A defect pair of an O vacancy and Al incorporated on the Zr sublattice in ordered Hf₀.₅Zr₀.₅O₂ (Pc) (polar orthorhombic phase, Hf and Zr in alternate (001) planes, charge -1, on the O site with 2 Hf at 2.12 to 2.24 Å and 2 Zr at 2.15 to 2.26 Å) was studied in r²SCAN (remark: such values missed their lab check, which had only other elements), where its initial-state shift in Hf 4f core-electron binding energy (ΔCEBE) from its perfect-crystal value, for a single atom 2.7 Å from the defect center equals -0.65 eV, its initial-state shift in Zr 3d core-electron binding energy (ΔCEBE) from its perfect-crystal value, for a single atom 2.7 Å from the defect center equals -0.98 eV, its initial-state shift in Hf 4f core-electron binding energy (ΔCEBE) from its perfect-crystal value, for a single atom 3.0 Å from the defect center equals -0.41 eV and its initial-state shift in Hf 4f core-electron binding energy (ΔCEBE) from its perfect-crystal value, for a single atom 4.3 Å from the defect center equals -0.15 eV.
An In atom (bonded to 5 O at 2.12 to 2.26 Å) in In-Ga-Zn oxide (amorphous, 2:2:1 metal atomic ratio) (defect-free, quenched sample 2) was studied in r²SCAN with semicore states (remark: such values missed their lab check, which had only other elements; a learned potential made the glass), where its QCC C_Q for In-115 equals 277 MHz.